formula	functional	remark	lg(k∞/s⁻¹) at T = 200 °C	lg(k∞/s⁻¹) at T = 300 °C	lg(k∞/s⁻¹) at T = 400 °C
gas-phase reaction GeMe3(NiPr2) → GeMe3(NHiPr) + propene	transition-state theory on PBE0-D3(BJ)	not checked against measurements	-15.5	-10.5	-6.9
the gas-phase reaction Zr(iBu)(NMe2)3 → ZrH(NMe2)3 + Me2C=CH2	transition-state theory on r²SCAN-D4//PBE0-D3(BJ)	not checked against measurements	0.2	2.4	4.1
gas-phase reaction V(NtBu)(OiPr)3 → V(NtBu)H(OiPr)2 + Me2CO	transition-state theory on ωB97M-V//PBE0-D3(BJ)	not checked against measurements	-6.1	-2.6	-0.1
gas-phase reaction BiH2(NEt2) → BiH + HNEt2	transition-state theory on PBE0-D3(BJ)	not checked against measurements; the products need a change of spin	-0.7	1.8	3.5
gas-phase reaction TaCl4(NEtMe) → TaCl4(NHMe) + C2H4	transition-state theory on ωB97M(2)//PBE0-D3(BJ)	not checked against measurements	-15.1	-10.0	-6.4
gas-phase reaction NbH(NMe2)4 → Nb(NMe2)3 + HNMe2	transition-state theory on ωB97M(2)//PBE0-D3(BJ)	not checked against measurements; the saddle lies below the separated products; the products need a change of spin	-4.2	-1.2	0.9
gas-phase reaction Zr(nPr)4 → ZrH(nPr)3 + propene	transition-state theory on ωB97M(2)//ωB97M-V	not checked against measurements; the saddle lies below the separated products	1.6	3.5	4.9
the gas-phase reaction ZrCl3(OiPr) → ZrCl3(OH) + propene	transition-state theory on CCSD(T)//PBE0-D3(BJ)	not checked against measurements	-12.2	-7.7	-4.5
the gas-phase reaction SeH(OMe) → SeH2 + HCHO	transition-state theory on PBE0-D3(BJ)//ωB97M-V	not checked against measurements	-14.7	-10.0	-6.6
gas-phase reaction Ti(NMe2)4 → TiH(NMe2)3 + MeN=CH2	transition-state theory on ωB97M-V//PBE0-D3(BJ)	not checked against measurements	-9.1	-5.2	-2.4
gas-phase reaction B(iBu)3 → BH(iBu)2 + Me2C=CH2	transition-state theory on ωB97M-V	not checked against measurements; the saddle lies below the separated products	-0.1	2.2	3.9
gas-phase reaction AsH2(tBu) → AsH + isobutane	transition-state theory on CCSD(T)//PBE0-D3(BJ)	not checked against measurements; the products need a change of spin	-9.1	-5.1	-2.3
gas-phase reaction GeH4 → GeH2 + H2	transition-state theory on r²SCAN-D4//PBE0-D3(BJ)	not checked against measurements	-7.0	-3.2	-0.6
gas-phase reaction AsH2(NEtMe) → AsH2(NHMe) + C2H4	transition-state theory on PBE0-D3(BJ)	not checked against measurements	-16.0	-10.9	-7.2
the gas-phase reaction PbEt2 → PbHEt + C2H4	transition-state theory on ωB97M-V//PBE0-D3(BJ)	not checked against measurements; the saddle lies below the separated products	1.6	3.6	5.1
the gas-phase reaction SiEt4 → SiHEt3 + C2H4	transition-state theory on ωB97M(2)//PBE0-D3(BJ)	not checked against measurements	-27.1	-20.0	-14.9
gas-phase reaction GeCl3(OiPr) → GeHCl3 + Me2CO	transition-state theory on CCSD(T)//PBE0-D3(BJ)	not checked against measurements	-16.0	-10.9	-7.3
gas-phase reaction SnH3(NEtMe) → SnH4 + MeN=CHMe	transition-state theory on ωB97M(2)//PBE0-D3(BJ)	not checked against measurements	-15.4	-10.4	-6.9
gas-phase reaction AlMe2(O2CH) → AlHMe2 + CO2	transition-state theory on ωB97M(2)//PBE0-D3(BJ)	not checked against measurements	-6.9	-3.3	-0.7
gas-phase reaction W(NEt2)5 → WH(NEt2)4 + EtN=CHMe	transition-state theory on ωB97M-V//PBE0-D3(BJ)	not checked against measurements	-4.0	-0.9	1.2
gas-phase reaction GaH2(OiPr) → GaH3 + Me2CO	transition-state theory on r²SCAN-D4//PBE0-D3(BJ)	not checked against measurements; the saddle lies below the separated products	2.2	4.1	5.5
gas-phase reaction ZnMe(NHtBu) → ZnMe(NH2) + Me2C=CH2	transition-state theory on ωB97M(2)//PBE0-D3(BJ)	not checked against measurements	-17.3	-11.9	-8.2
gas-phase reaction InH2(NH2) → InH + NH3	transition-state theory on ωB97M-V//PBE0-D3(BJ)	not checked against measurements	-11.1	-6.8	-3.8
gas-phase reaction SnMe3(OiPr) → SnHMe3 + Me2CO	transition-state theory on CCSD(T)//PBE0-D3(BJ)	not checked against measurements	-9.7	-5.7	-2.9
gas-phase reaction SnCl3(OMe) → SnHCl3 + HCHO	transition-state theory on CCSD(T)//PBE0-D3(BJ)	not checked against measurements	-13.2	-8.5	-5.3
gas-phase reaction InH2(OH) → InH + H2O	transition-state theory on ωB97M(2)//PBE0-D3(BJ)	not checked against measurements	-8.0	-4.2	-1.6
the gas-phase reaction Hf(OMe)4 → HfH(OMe)3 + HCHO	transition-state theory on ωB97M(2)//PBE0-D3(BJ)	not checked against measurements; the saddle lies below the separated products	-11.3	-6.8	-3.6
gas-phase reaction InH2(NEt2) → InH2(NHEt) + C2H4	transition-state theory on r²SCAN-D4//PBE0-D3(BJ)	not checked against measurements	-14.8	-9.9	-6.4
the gas-phase reaction SnH3(OtBu) → SnH2 + tBuOH	transition-state theory on CCSD(T)//PBE0-D3(BJ)	not checked against measurements	-8.1	-4.3	-1.7
the gas-phase reaction AsH2(nPr) → AsH3 + propene	transition-state theory on ωB97M(2)//PBE0-D3(BJ)	not checked against measurements	-17.0	-11.6	-7.8
gas-phase reaction Hf(NEtMe)4 → Hf(NHMe)(NEtMe)3 + C2H4	transition-state theory on ωB97M-V//PBE0-D3(BJ)	not checked against measurements	-17.8	-12.4	-8.6
gas-phase reaction GeH3(NHMe) → GeH4 + HN=CH2	transition-state theory on r²SCAN-D4//PBE0-D3(BJ)	not checked against measurements	-23.4	-17.1	-12.6